Computed values

Calculations on neutral antisite lanthanum on the gold sublattice (5-fold site) in tetragonal LaAu2Ge2 [P4/nmm] (30-atom supercell, referenced to the pure elements) with r2SCAN+SOC (remark: doubtful: it includes the strain energy of another functional's geometry) yield a formation enthalpy of 2.0 eV.
With r2SCAN+D3(BJ), we obtain for a neutral nitrogen vacancy defect (next to 3 Ca and 3 Sn) in rhombohedral Ca4Sn3GeN8 [R-3m] (32-atom supercell, referenced to the pure elements) (remark: doubtful: it includes the strain energy of another functional's geometry) a formation enthalpy of 3.1 eV.
Calculations on a neutral Ti vacancy (site 3 of 4) in Ti9VSi6 [P312] (32-atom cell, from the pure elements) with HSE (remark: doubtful: it includes the strain energy of another functional's geometry) yield a formation enthalpy of 3.8 eV.
Calculations on neutral interstitial platinum in trigonal TiPt3Si6 [P3m1] (30-atom supercell, referenced to the pure elements) with MS1 (remark: doubtful: it includes the strain energy of another functional's geometry) yield a formation enthalpy of -0.6 eV.
Calculations on neutral antisite platinum on the hafnium sublattice (next to 6 S) in trigonal Hf2PtS4Se2 [P3m1] (36-atom supercell, referenced to the pure elements) with LAK (remark: doubtful: it includes the strain energy of another functional's geometry) yield a formation enthalpy of 4.9 eV.
With MACE-MPA-0 (machine-learned potential), we obtain for a neutral niobium vacancy defect (site 5 of 7) in orthorhombic TaNb15 [Cmmm] (32-atom host supercell, Nb-rich regime) (remark: doubtful: it relaxed to a cell whose proportions differ from the given one's by over 8%) a formation enthalpy of 2.7 eV.
Calculations on a neutral oxygen vacancy defect in trigonal CoPbO6At [P312] (27-atom supercell, referenced to the pure elements) with GGA-PBEsol (remark: doubtful: the cell isn't fully relaxed) yield a formation enthalpy of 1.0 eV.
Calculations on a neutral oxygen vacancy defect (next to 2 Ti and 1 Zr) in tetragonal ZrTiO4 [I4_1md] (36-atom supercell, referenced to the pure elements) with HSE (remark: doubtful: it includes the strain energy of another functional's geometry) yield a formation enthalpy of 5.9 eV.
With GGA-PBEsol, we obtain for neutral interstitial selenium in triclinic LiH3Se2O6 [P1] (72-atom supercell, referenced to the pure elements) (remark: doubtful: it relaxed to a cell whose proportions differ from the given one's by over 8%) a formation enthalpy of 2.5 eV.
Calculations on a neutral hafnium vacancy defect in tetragonal Hf2Pt2InBi [I-42d] (24-atom supercell, referenced to the pure elements) with LDA (remark: doubtful: it includes the strain energy of another functional's geometry) yield a formation enthalpy of 3.7 eV.
With r2SCAN+rVV10, we obtain for a neutral Cu-on-Zr antisite in ZrCu4Zn [F-43m] (24-atom cell, from the pure elements) a formation enthalpy of 1.9 eV.
With r²SCAN, we obtain for a neutral antimony vacancy defect (site 1 of 4) in orthorhombic Ga5AlSb6 [Pmm2] (24-atom supercell, referenced to the pure elements) (remark: doubtful) a formation enthalpy of 3.2 eV.